First-principles data

formula & space group & method & remark & theoretical band gap [eV] \\
\hline
ErMnAl & Imma & r²SCAN & 4f levels left out & 0.0 \\
rhombohedral Al$_2$CO & #166 & HSE & - & 1.8 \\